First-principles data

ωB97X-D3(BJ) run on homogeneous gas-phase protolytic reaction between SiH2I2 and CH3CH(CH3)OH producing SiH2IOCH(CH3)2 and HI finished: reacting Si-I bond length in reactant 1 = 2.41 angstrom, Si–I Mayer bond order in the first reactant (reacting bond) = 1.18, Si partial charge in the first reactant (Hirshfeld scheme) = 0.24 e, reacting H-O bond distance in reactant 2 = 0.96 angstrom, Mayer bond order of the reacting H-O bond in the second reactant = 0.98
ωB97X-D3(BJ) run on homogeneous gas-phase protolytic reaction between SiH2I2 and HN(CH3)2 producing SiH2IN(CH3)2 and HI finished: reacting Si-I bond length in reactant 1 = 2.41 angstrom, Si–I Mayer bond order in the first reactant (reacting bond) = 1.18, Si partial charge in the first reactant (Hirshfeld scheme) = 0.24 e, reacting H-N bond distance in reactant 2 = 1.01 angstrom, Mayer bond order of the reacting H-N bond in the second reactant = 0.98